Simulation summary

compound & system & method & surface ionization energy [eV] \\
\hline
tetragonal iron(II) selenide & (001) slab, top layer Se, then 2 Fe, from the bulk band edges & HSE06 & 5.69 \\